Computed values

With r²SCAN, we obtain for Sc₂RuZn₂ in I4/mmm a lattice constant a of 3.233 Å, a c of 16.21 Å, a density of 6.308 g/cc, a mean nearest-neighbour (NN) spacing of 2.694 Å and a minimum nearest-neighbour distance of 2.621 Å.
Calculations on SmCuSb2 in P4/nmm with GGA-PBEsol yield a lattice constant a of 4.340 Å, a c of 9.710 Å, a density of 8.308 g/cc, a mean nearest-neighbour (NN) spacing of 2.880 Å and a minimum nearest-neighbour distance of 2.630 Å.